First-principles data

r²SCAN run on amorphous In-Ga-Zn-O (In:Ga:Zn = 1:3:2), Zn atom (neighbours O at 1.90, 1.96, 1.98 and 2.05 Å; nearest metal Zn at 2.84 Å; 4.66 Å from the defect) at interstitial H (charge 0; as H on metal; nearest metals Zn at 1.6 Å, In at 2.2 Å, Ga at 2.5 Å, Ga at 3.1 Å and Ga at 3.2 Å) (remark: a learned potential made the glass; the structure isn't a minimum in HSE06; the isotropic part lacks core polarization; this form is never the stable one in HSE06) finished: A_iso(⁶⁷Zn) = -16.1 MHz, principal ⁶⁷Zn hyperfine coupling constant of smallest magnitude = -9.1 MHz, ⁶⁷Zn hyperfine coupling Ayy (intermediate-magnitude principal value) = -14.8 MHz, largest-magnitude principal value of the ⁶⁷Zn hyperfine tensor = -24.5 MHz
r2SCAN+rVV10 run on cobalt atom replacing platinum in a free-standing 1T-PtS2 monolayer (remark: not checked against measurements) finished: formation energy when neutral (from hcp Co and fcc Pt) = 0.73 eV
B2GP-PLYP-D3(BJ)//ωB97X-D3(BJ) run on gas-phase dissociation InMe2Et → InMe2 + C2H5 (remark: not checked against measurements) finished: BDE at 0 K = 2.42 eV
rev-vdW-DF2 run on formation of TiCl* and CH3* from Ti(CH3)Cl* on (021)-oriented C49-TiSi2 with silicon termination (axis convention a < c < b) (remark: this method puts whole depositions too far uphill) finished: reaction energy relative to isolated adsorbed species, without coadsorbate interactions = -0.77 eV
rev-vdW-DF2//r2SCAN+rVV10 run on a-HfO2 slab with 6.7 surface OH per nm², tetrakis(tert-butoxo)hafnium adsorbed on a full inhibitor layer of trimethoxy(propyl)silane (bound by Si(nPr)(OMe)3 + H* → SiC5H13O2* + CH4O; 2.5 per nm²), 1.19 nm² cell (remark: not checked against measurements; crowded by its periodic images; one patch of a glass that a learned potential made) finished: molecular adsorption energy (negative if bound) = -0.81 eV
r²SCAN run on N at the Σ5 (310)[001] symmetric tilt grain boundary in bcc Mo, 1.27 solute atoms per nm² (remark: this method missed its lab check) finished: minimum segregation energy over all sites, relative to the most stable bulk Mo site (negative if bound) = -1.88 eV
r2SCAN+rVV10 run on initially bare Ni(111), after adsorbing 9.6 S per nm², reaction H2S(g) → S(surface) + H2(g), 0.62 nm² cell (remark: this method missed its lab check; a rebuilt layer, which a real surface needn't reach; its electronic state is in doubt) finished: mean reaction energy between zero coverage and this coverage = -1.47 eV
r2SCAN-D4//ωB97X-D3(BJ) run on gas-phase dissociation TeCl(NMe2) → TeCl + NMe2 (remark: not checked against measurements) finished: BDE at 0 K = 1.79 eV
r²SCAN run on fcc-Cu(111)/B/fcc-Cu(111) with an interfacial B areal density of 3 nm⁻², listed from the bottom up, close-packed rows parallel, the two leads aligned (remark: an idealized interface) finished: Bader charge of interlayer B, averaged over atoms = -0.28 e, d_min(B-Cu) = 2.09 angstrom
HSE run on anatase TiO2 (I4_1/amd), tin substituting for titanium, in its lowest form at each charge (remark: not checked against measurements) finished: Ω_rel for q = +1 with EF at the valence-band maximum = 8.7 Å3, defect relaxation volume in charge state +1 at EF = E_CBM = 8.5 Å3
r2SCAN + spin-orbit coupling + Boltzmann transport with a constant mean free path run on SnTi2C MAX phase, r2SCAN structure (remark: the same calculation in r2SCAN missed its lab check; so anisotropic that a polycrystal's value can lie far from the mean) finished: ordinary RH (B ∥ a, B → 0, 295 K) = -1.72 ×10⁻¹⁰ m³/C, low-field ordinary RH (295 K, H ∥ c) = -1.13 ×10⁻¹⁰ m³/C, orientationally averaged weak-field ordinary Hall coefficient at 295 K = -1.52 ×10⁻¹⁰ m³/C
r2SCAN with HSE06 band edges run on GaInZnO4 (R3m), phosphorus substituting for gallium, with the pure elements as reservoirs (remark: not checked against measurements) finished: formation energy (EF = Eg/2) = -0.62 eV, stable charge state q at midgap EF = 2 e
r2SCAN-D4//ωB97X-D3(BJ) run on dipolar dissociation (DD) channel e⁻ + InHF2 → F⁻ + [InHF]⁺ + e⁻ (gas phase) (remark: not checked against measurements) finished: Eth (thermochemical, 0 K) = 9.21 eV
r²SCAN run on monoclinic (P21/c) ZrO2 with Al on 12.5% of the cation sites, Ti on 6.25% of the cation sites and compensating vacancies on 3.12% of the O sites, stress-free, one quasi-random Zr26Al4Ti2O62 cell (remark: not checked against measurements) finished: relative energy with respect to the ferroelectric Pca2_1 phase = -54.0 meV per formula unit
ωB97M-V//ωB97X-D3(BJ) run on the gas-phase dissociative ionization e⁻ + Si(OMe)2(OtBu) → Si(OMe)2⁺ + OtBu + 2 e⁻ (remark: not checked against measurements) finished: Eth (thermochemical, 0 K) = 11.31 eV
r2SCAN on r2SCAN+rVV10 geometries run on a-SiC:H with 42 at.% H (modeled as Si40C44H60), reaction Si-C + NH3 → Si-NH2 + H-C of one molecule with one Si-C bond, mean over 3 typical bonds (remark: the same calculation in r2SCAN+rVV10 missed its lab check on reaction energies; the glass is a bond-switching model) finished: E(product) − E(empty glass) − E(free molecule) = 2.07 eV
r2SCAN+rVV10 run on bulk solid YF3 (Pnma), etch reaction YF3(s) + Hacac(g) → YF2(acac)(g) + HF(g) finished: overall energy of reaction per atom etched = 3.99 eV
RPBE on rescaled r2SCAN geometries run on Rh (Fm-3m), free-standing 0.76 nm thick (100) film, 4 atomic layers, with 6.9 H atoms/nm² adsorbed in an ordered layer on the top face (remark: functionals differ widely on its moments) finished: density of states at the Fermi energy per conductor atom = 2.27 states/(eV atom)
harmonic transition-state theory on RPBE//rev-vdW-DF2 run on the reaction CCN* → CN* + C* on Al/Co-terminated CoAl(110) finished: base-10 logarithm of the forward reaction rate constant in s⁻¹ at 200 °C = -1.9, base-10 logarithm of the forward reaction rate constant in s⁻¹ at 300 °C = 0.6, base-10 logarithm of the forward reaction rate constant in s⁻¹ at 400 °C = 2.4, log10 of the reverse rate constant in s⁻¹ at 300 °C, per site at unit coverages = -0.2
r²SCAN run on 2H-MoS2 (P6_3/mmc), chlorine–carbon complex (Cl_S–C_S), 2H polytype, at the measured lattice, charge -1, C3v symmetry, local vibrational mode: the 2nd highest of 2 finished: fraction of the mode's kinetic energy localized on the defect's C atom = 0.89, kinetic energy fraction of the mode localised on the largest contributor of the 3 Mo neighbours at 1.99 Å from the defect C = 0.03, 2nd highest kinetic energy distribution (KED) fraction among the 3 molybdenum atoms 1.99 Å from the defect's carbon = 0.03, 3rd highest kinetic energy distribution (KED) fraction among the 3 molybdenum atoms 1.99 Å from the defect's carbon = 0.03, fraction of the mode's kinetic energy on a nearby Cl atom = 0.03, vibration angle of the defect's C atom with respect to the c-axis = 1 deg
harmonic transition-state theory on rev-vdW-DF2 run on CH3NH(a) → CH2NH(a) + H(a) on Al3Sc(111)-Al/Sc (remark: this method missed its lab check on barriers) finished: base-10 logarithm of the forward reaction rate constant in s⁻¹ at 200 °C = 4.5, base-10 logarithm of the forward reaction rate constant in s⁻¹ at 300 °C = 5.9, base-10 logarithm of the forward reaction rate constant in s⁻¹ at 400 °C = 6.9, log10 of the reverse rate constant in s⁻¹ at 300 °C, per site at unit coverages = 4.2
harmonic transition-state theory on RPBE//rev-vdW-DF2 run on decomposition of surface-bound CH3NH to surface-bound CH2NH and hydrogen adatom on Ru(10-11) finished: base-10 logarithm of the forward reaction rate constant in s⁻¹ at 200 °C = 6.6, base-10 logarithm of the forward reaction rate constant in s⁻¹ at 300 °C = 7.7, base-10 logarithm of the forward reaction rate constant in s⁻¹ at 400 °C = 8.4, log10 of the reverse rate constant in s⁻¹ at 300 °C, per site at unit coverages = 4.7
r2SCAN ΔSCF on r2SCAN+rVV10 geometries run on β-Si3N4(0001) surface with 6.0 NH2 and 6.0 NH groups per nm², surface N atom (bonded to 2 H and Si, and to Al of the adsorbate; donating an H bond to N; level with the adsorbate-free surface's top heavy atom; one of 2 alike) beside the adsorbed product of the step N-AlEt2* + NH3 → N-AlEt(NH2)* + C2H6 (earlier: AlEt3 monomer binds at N-H and loses Et as C2H6), coverage 0.67 per nm² (remark: its lab check passed, but had no case like this; the product may have lower forms) finished: BE(N 1s) relative to E_vac of the surface prior to adsorption (single-line experimental calibration) = 402.81 eV, N 1s core-level shift with respect to the substrate line = 2.39 eV, N 1s core-level shift excluding final-state screening, relative to the same line of the substrate = 1.57 eV, relaxation contribution to the N 1s chemical shift with respect to the substrate peak = 0.82 eV
HSE06 on r2SCAN geometries run on amorphous In-Ga-Zn-O (In:Ga:Zn = 4:1:1), Ga atom (bonded to 4 O; 3.94 Å from the defect) at an O vacancy holding two H (charge +2; as one H on metal and a hydroxyl; the missing O was bonded to 3 In and 1 Ga; nearest metals In at 2.2 Å, In at 2.2 Å, In at 2.3 Å, Ga at 2.4 Å and In at 3.1 Å) (remark: such values missed their lab check; a learned potential made the glass) finished: nuclear quadrupole coupling constant C_Q of ⁷¹Ga = 13.4 MHz